Cr substituting for Co in B2 CoAl (Pm-3m) (1 in 16) was studied in r2SCAN+rVV10 (remark: doubtful), where its density of states N(E) averaged over approximately E_F ± 0.4 eV equals 0.318 states/eV per atom, its spin polarization ratio near the Fermi energy equals 35.95 %, its net μ_spin per cell equals 5.795 μ_B and its largest on-site spin moment equals 2.842 μ_B.
triclinic Cd₃Se₃Te₂Zn₂ (#1) was studied in DFT-r2SCAN, where its lattice parameter a equals 4.314 Å, its unit cell dimension b equals 6.098 Å and its lattice constant c equals 11.48 Å.
Within mBEEF, hexagonal GaO₃Y (#185) (remark: doubtful: it includes the strain energy of another functional's geometry) is found to have a formation energy per atom of -3.03 eV atom⁻¹.
Within DFT-PBEsol, tetragonal B₂NiRu₂ (#127) is found to have a density of states N(E) averaged over approximately E_F ± 0.4 eV of 0.634 states/eV per atom.
the (112̄0) rhombohedral ordered Mg₀.₂Cd₀.₈Te surface (#160) (6.9 Å film) was studied in DFT-PBEsol, where its VBM depth below vacuum equals 5.33 eV.
Within DFT (LDA), H incorporated on the O sublattice in scheelite-type MoO₄Sr (#88) (12.5% H) is found to have a net μ_spin per cell of 1 μ_B.
Within DFT-r2SCAN, orthorhombic Br₂CaClNa (#63) is found to have a lattice parameter a of 4.140 Å, a unit cell dimension b of 13.42 Å, a lattice constant c of 10.02 Å, a density ρ of 3.081 g/cc, a nearest-neighbor distance averaged over all atoms of 2.820 Å and a minimum interatomic distance of 2.757 Å.
A neutral Ga-site vacancy in tetragonal Ba₂GaPdRh (#129) (30-atom cell) was studied in DFT-HSE06, where its density of states N(E) averaged over approximately E_F ± 0.4 eV equals 0.390 states/eV per atom.